Simulation summary

the fourth transition state in the aqueous oxidation of the In-P bond of In(OH)2(H2O)-PH2 (a cluster model of InP) by H2O2 (2 further explicit waters, etchant at 1 mol/L, multistep oxidation; at this point: In-O forms) was studied in ωB97M-V/SMD//B3LYP-D4, where its In(central)–P(leaving) Wiberg index equals 0.69, its IAO charge on the central In atom equals 1.35 e, its IAO-derived partial atomic charge on the P being displaced equals 0.87 e and its In-O Wiberg bond order (forming bond) equals 0.09.

the first transition state in the aqueous cleavage of the In-P bond of In(OH)2(H2O)-PH2 (a cluster model of InP) by OH⁻ (3 further explicit waters, etchant at 1 mol/L, hydrolysis; at this point: In-P breaks) was studied in ωB97M-V/SMD//B3LYP-D4, where its In(central)–P(leaving) Wiberg index equals 0.17, its IAO charge on the central In atom equals 1.52 e and its IAO-derived partial atomic charge on the P being displaced equals -0.65 e.